Computed values

Compound	Functional	Remark	Result
glassy zirconium yttrium aluminum oxynitride (Zr0.8Y0.13Al0.07O1.093N0.538)	r²SCAN+rVV10	a learned potential made the glass	density 5.266 g/cm³; Young's modulus 139 GPa; mean coordination of the cations 5.85; mean bond length 2.154 Å; formation energy -2.95 eV/atom
glassy Se0.77Ge0.14Sb0.09	r²SCAN+D3	a learned potential made the glass	formation energy -0.0895 eV/atom
non-crystalline Co0.68B0.21Si0.11	r²SCAN	a learned potential made the glass	density 7.775 g/cm³; mean coordination 11.9; mean bond length 2.393 Å; formation energy -0.0585 eV/atom
glassy Ba0.31Hf0.28Si0.21Nb0.2O1.79	r²SCAN	a learned potential made the glass	static dielectric constant 13.4
glassy Hf0.5Ge0.27Nb0.16Si0.07O2.08	r²SCAN	a learned potential made the glass	static dielectric constant 14.2
glassy carbon-hydrogen (76 at.% C and 24 at.% H, mass density 2.705 g cm⁻³)	r²SCAN+rVV10	a learned potential made the glass	Young's modulus 488 GPa; mean coordination 3.60; mean bond length 1.500 Å; formation energy 0.391 eV/atom; pressure 19 GPa
amorphous Hf43Ti37Zr20 oxide	r²SCAN	a learned potential made the glass	static dielectric constant 23.8
amorphous Ta35Hf30Si29Nb6 oxide	r²SCAN with HSE06's shift	a learned potential made the glass	calculated Tauc gap 4.88 eV; refractive index at 633 nm 1.894
glassy Al0.48Ca0.3Si0.22O1.46	r²SCAN with HSE06's shift	a learned potential made the glass	calculated Tauc gap 5.90 eV; refractive index at 633 nm 1.648
amorphous Sn75Al17In8 oxide	r²SCAN with HSE06's shift	a learned potential made the glass	refractive index at 633 nm 2.002
non-crystalline Mo0.5Si0.32Ta0.18	r²SCAN	a learned potential made the glass	density 9.655 g/cm³; mean coordination 12.2; mean bond length 2.814 Å; formation energy -0.134 eV/atom
glassy La0.44Ta0.31Al0.25O1.81	r²SCAN	a learned potential made the glass	static dielectric constant 19.1
non-crystalline Ni0.66B0.26P0.08	r²SCAN	a learned potential made the glass	density 7.720 g/cm³; mean coordination 11.4; mean bond length 2.342 Å; formation energy -0.231 eV/atom
amorphous As26Se74	a learned potential	-	density 4.210 g/cm³; number density 32.54 atoms/nm³; mean coordination 2.262
glassy SnZnOx (Sn:Zn = 73:27)	r²SCAN with HSE06's shift	a learned potential made the glass	refractive index at 633 nm 2.076
glassy Sn0.56Al0.16Zn0.16Hf0.12O1.76	r²SCAN with HSE06's shift	a learned potential made the glass	refractive index at 633 nm 1.995